First-principles data

With r2SCAN+U, we obtain for CuSeO3 (P21/c) a ΔHf of -0.88 eV atom⁻¹. Experimentally, CuSeO3 (orthorhombic, Pbca) has a formation enthalpy of -431.5 kJ/mol, or -0.8944 eV/atom (298 K).

Calculations on Sc3As2Te (I4/mmm) with r²SCAN yield a resistivity–mean free path product along the worst axis of 23.7 ×10⁻¹⁶ Ω m².

Calculations on Rh7IrPt4 (P-3m1) with r²SCAN yield a mean net atomic charge of Rh from Bader analysis of 0.10 e, a mean net atomic charge of Ir from Bader analysis of -0.04 e and a mean net atomic charge of Pt from Bader analysis of -0.16 e.

Calculations on CsHg2Cl5 (P21/m) with r2SCAN+rVV10 yield a ΔHf of -1.26 eV atom⁻¹.

With r²SCAN, we obtain for LaMg2Au2Ge2 (R-3m) a compression modulus of 84 GPa.

With r2SCAN+rVV10, we obtain for Y5Ru2Te2 (Cmcm) a calculated E_gap of 0.00 eV.

Calculations on La3Ga11 (Immm) with r²SCAN yield a bandwidth of hyperbolic dispersion of 0.00 eV and a mean interband ε″ (800–2500 nm) of 58.

Calculations on EuCuSn2 (Cmcm) with r²SCAN yield an avg. Bader vol. (Eu) of 21.8 Å^3, an avg. Bader vol. (Cu) of 17.6 Å^3 and an avg. Bader vol. (Sn) of 29.1 Å^3.